{"formula": "adsorbate-free ZrN(100)", "case": "ordered monolayer of the thiol C18H38S (R-SH → RS* + ½ H2, R = octadecyl), grafting density 4.77 molecules/nm², 1 per simulation cell", "xc": "rev-vdW-DF2", "number of gauche bonds in the tails [per cell]": 0, "mean number of bonds to the surface [per molecule]": 2, "mean bond length from the molecule's S to the surface's Zr [Å]": 2.74}